DFT results

Task: estimate the HSE06 on r2SCAN geometries result for an In atom (bonded to 5 O; 2.77 Å from the defect) at interstitial H (charge +1; as a hydroxyl; nearest metals Ga at 2.2 Å, Ga at 2.5 Å, In at 2.7 Å, In at 2.8 Å and Ga at 2.8 Å) in amorphous In-Ga mixed oxide with a molar In-to-Ga ratio of 2:1 (remark: such values missed their lab check, which had only other elements; a learned potential made the glass; the sign means little, as η is near 1).
Answer: ¹¹⁵In nuclear quadrupole coupling constant (C_Q) -212 MHz

Task: estimate the LAK on r2SCAN geometries result for an In atom (bonded to 6 O; 2.85 Å from the defect) at an O vacancy (charge +2; the missing O was bonded to 1 In and 2 Ga; nearest metals In at 2.3 Å, Ga at 2.3 Å, Ga at 2.4 Å, In at 2.9 Å and In at 3.4 Å) in amorphous indium gallium zinc oxide with an atomic ratio of In:Ga:Zn = 3:2:1 (remark: such values missed their lab check, which had only other elements; a learned potential made the glass; includes a lasting rearrangement of the glass).
Answer: ¹¹⁵In nuclear quadrupole coupling constant (C_Q) -210 MHz